DFT results

Compound	Symmetry	Case	Functional	Remark	Result
SbTa₂Ti	P4₂/mmc	substitutional Mg on the Ti site (Mg_{Ti}), sublattice concentration 1/8	MS-PBEl	-	density of states N(E) averaged over approximately EF ± 0.4 eV 0.879 states/eV per atom
GeHf₂	I4/mcm	substitutional Mg on the Hf site (Mg_{Hf}), sublattice concentration 1/16	r2SCAN+SOC	doubtful: it includes the strain energy of another functional's geometry	energy of substitution 1.83 eV